At the r2SCAN level, P63mc 4H-SiC with 2.78% P occupancy of the Si sublattice (1.3×10²¹ cm⁻³) (periodic array of neutral dopants, site beside 4 C (quasi-cubic), at the undoped r2SCAN lattice, site symmetry 3m) (remark: not checked against measurements; another form is close in energy, and other methods may prefer it) shows a c-axis strain ε<sub>c</sub> for an unconstrained cell of -0.093 %, a relative linear expansion perpendicular to c expected on cell optimization of -0.078 %, a linear lattice dilation per unit dopant density of -0.62 Å3 and a calculated band gap change due to dopant-induced lattice strain alone of 0.001 eV. According to r2SCAN, P63mc 4H-SiC with 2.78% P occupancy of the C sublattice (1.3×10²¹ cm⁻³) (periodic array of neutral dopants, site beside 4 Si (hexagonal), at the undoped r2SCAN lattice, site symmetry 3m) (remark: not checked against measurements; another form is close in energy, and other methods may prefer it) has a c-axis strain ε<sub>c</sub> for an unconstrained cell of 0.583 %, a relative linear expansion perpendicular to c expected on cell optimization of 0.550 %, a linear lattice dilation per unit dopant density of 4.17 Å3 and a calculated band gap change due to dopant-induced lattice strain alone of -0.001 eV. At the r2SCAN level, InGaZnO<sub>4</sub>:B (R3m, 25% substitution on the Ga site, [B] = 3.1×10²¹ cm⁻³) (crystal with Ga and Zn in separate layers, periodic array of neutral dopants, at the undoped r2SCAN lattice, site symmetry 3m) (remark: not checked against measurements) shows a c-axis strain ε<sub>c</sub> for an unconstrained cell of -0.686 %, a relative linear expansion perpendicular to c expected on cell optimization of -0.826 %, a linear lattice dilation per unit dopant density of -2.54 Å3 and a calculated band gap change due to dopant-induced lattice strain alone of 0.088 eV. According to r2SCAN, P63mc 4H-SiC with 2.78% Te occupancy of the Si sublattice (1.3×10²¹ cm⁻³) (periodic array of neutral dopants, site beside 4 C (quasi-cubic), at the undoped r2SCAN lattice, site symmetry m) (remark: not checked against measurements; another form is close in energy, and other methods may prefer it) has a c-axis strain ε<sub>c</sub> for an unconstrained cell of 0.697 %, a relative linear expansion perpendicular to c expected on cell optimization of 0.392 %, a linear lattice dilation per unit dopant density of 3.67 Å3 and a calculated band gap change due to dopant-induced lattice strain alone of -0.015 eV.